r2SCAN meta-GGA run on SmNiP (samarium nickel phosphide) (#194), (10-13) face, spin-restricted finished: surface energy γ = 1.53 J/m^2
r2SCAN meta-GGA run on MgBeMn2Al4Mo3O16 (P3m1), (11-20) surface finished: surface energy γ = 1.65 J/m^2
r2SCAN+U run on PtTiO4 (platinum titanium oxide) (#65), (010) face finished: surface energy γ = 1.52 J/m^2
r2SCAN+rVV10 run on SnTe2 (tin telluride) (#164), (01-13) face finished: surface energy γ = 0.28 J/m^2
GGA-PBEsol run on antifluorite Be2B (Fm-3m), (111) surface finished: surface energy γ = 2.06 J/m^2
r2SCAN meta-GGA run on NbNS (R-3m), (0001) surface finished: surface energy γ = 0.03 J/m^2
r2SCAN meta-GGA run on Bi2O2Te (#139), (116) face finished: surface energy γ = 0.40 J/m^2
r2SCAN meta-GGA run on MnGeO4 (#65), (130) face (remark: may be polar) finished: surface energy γ = 1.36 J/m^2
r2SCAN meta-GGA run on Fe-V-Al compound Fe2VAl (#225), (210) face, spin-restricted finished: surface energy γ = 3.64 J/m^2
r2SCAN+rVV10 run on SnSb2Te4 (#10), (100) face finished: surface energy γ = 0.26 J/m^2
r2SCAN meta-GGA run on Li-Cd-Al compound Li2CdAl (#216), (111) face finished: surface energy γ = 0.70 J/m^2
r2SCAN meta-GGA run on InSnTaO6 (indium tin tantalum oxide) (#149), (11-20) face finished: surface energy γ = 1.13 J/m^2